DFT results

Within ωB97M-V//ωB97X-D3(BJ), electron-impact dissociative attachment of RhOF gas forming RhO and F⁻ (remark: not checked against measurements) is found to have a thermodynamic energy threshold E_thr at 0 K of 0.79 eV. the gas-phase dissociative electron attachment e⁻ + Sb(iPr)Cl2 → Sb(iPr)Cl + Cl⁻ was studied in r²SCAN-D4//ωB97X-D3(BJ) (remark: not checked against measurements), where its thermodynamic energy threshold E_thr at 0 K equals -0.09 eV. Within ωB97X-D3(BJ), gaseous SiF3(NMe2) (name: (dimethylamino)trifluorosilane) is found to have a net Hirshfeld charge on the Si atom of 0.60 e, a charge on each fluorine atom by Hirshfeld partitioning of -0.19 e and a Hirshfeld (stockholder) charge on the dimethylamido moiety of -0.02 e. the transition state for the gas-phase abstraction reaction NbBr5 + CH3 → NbBr4 + CH3Br (doublet path) was studied in ωB97X-D3(BJ), where its breaking Nb–Br bond length equals 2.45 angstrom, its MBO of the breaking Nb–Br bond equals 1.12, its d(C–Br) of the forming bond equals 2.70 angstrom and its Mayer bond order of the forming C-Br bond equals 0.20.